Simulation summary

| Formula | Symmetry | Functional | Result |
|---|---|---|---|
| Be4Te3O | Amm2 | DFT (r2SCAN) | mean distance from Te to its 4 nearest neighbours 2.438 Å |
| Ag2CdGeS2Te2 | C2 | hybrid DFT (HSE06) | mean distance from Te to its 4 nearest neighbours 2.763 Å |
| BeMg3SeTeS2 | No. 8 | DFT (r2SCAN) | mean distance from Te to its 4 nearest neighbours 2.627 Å; mean distance from S to its 4 nearest neighbours 2.420 Å |
| Mg<sub>2</sub>TeS | Cm | hybrid DFT (HSE06) | mean distance from Te to its 4 nearest neighbours 2.750 Å; mean distance from S to its 4 nearest neighbours 2.508 Å |
| Cd3HgZn2Te5Se | Cm | hybrid DFT (HSE06) | mean distance from Te to its 4 nearest neighbours 2.774 Å; mean distance from Se to its 4 nearest neighbours 2.653 Å |
| Cd<sub>3</sub>Hg<sub>3</sub>Se<sub>2</sub>TeS<sub>3</sub> | Cm | DFT (r2SCAN) | mean distance from Te to its 4 nearest neighbours 2.792 Å; mean distance from S to its 4 nearest neighbours 2.582 Å |
| AgAlSeTe | Cc | DFT (r2SCAN) | mean distance from Te to its 4 nearest neighbours 2.707 Å |